r²SCAN+SOC predicts that a Bi-for-W substitution (site 3 of 3) in tetragonal W3HfN2 [P4mm] (Bi doping level: 8.33%) has a DOS within ~0.4 eV of E_F of 0.302 states/eV per atom.
PBEsol predicts that a Ga-for-Sn substitution (site 2 of 3) in orthorhombic Sn3Ge4Si3 [Imm2] (1 out of 9) has an energy of substitution of -0.07 eV.
HSE06 gives the (110) surface of NbFe2In [Fm-3m] (8.6 Å film) a largest local spin magnetic moment μ_spin of 3.203 Bohr magnetons.
HSE06 gives the (100) surface plane of monoclinic ZnNa2PH [P2_1/m] (film thickness 12.0 Å) a calculated band gap of 1.61 eV.
r²SCAN+D4 gives Sb substituting for Si in SiS2 [P21/c] (1 in 12) a net spin magnetization integrated over the cell of 1 Bohr magnetons and a largest local spin magnetic moment μ_spin of 0.201 Bohr magnetons.
MACE-MPA-0 (machine-learned potential) gives BaCuPd2O4 [Ama2] a K_0 of 128 GPa.
PBEsol gives triclinic Ga3AlY4O12 [P-1] an electron effective mass m* of 0.49 m_0.
HSE06 gives cubic Ra3BaTe4 [Pm-3m] a K_0 of 29 GPa.
LDA gives the (11-20) surface plane of rhombohedral CsClF6 [R-3] (film thickness 7.9 Å) an EA of 5.29 eV.
HSE06 predicts that trigonal MgCa2BaSi2O8 [P-3] has an electron effective mass m* of 0.41 m_0.
LDA gives a neutral Te vacancy (next to 2 Hf and 1 Zr) in HfZrSe3Te [Pm] (24-atom cell) (remark: doubtful: the moment doesn't fit the electron count, so bands are partly filled on this k-mesh) a net spin magnetization integrated over the cell of 0.559 Bohr magnetons and a largest local spin magnetic moment μ_spin of 0.082 Bohr magnetons.
HSE06 gives a Cr-for-B substitution in cubic AgBC4N4 [P-43m] (1 out of 4) (remark: doubtful: it includes the strain energy of another functional's geometry) an energy of substitution of 3.51 eV.